Simulation summary

formula	case	functional	remark	mean N–Hf bond distance between adsorbate and surface [angstrom]	mean qB of the largest adsorbed fragment of each molecule [e]	change in cell dipole moment relative to the uninhibited surface, positive with the positive end outward [e Å]
amorphous HfO₂ with 6.7 OH/nm²	full inhibitor layer of pyridine (bound by pyridine → pyridine*), 1.19 nm² slab cell, inhibitor loading 1.7 molecules/nm²	r2SCAN+rVV10	one more molecule would fit; one patch of a glass that a learned potential made; this layer may not form	2.47	0.04	0.81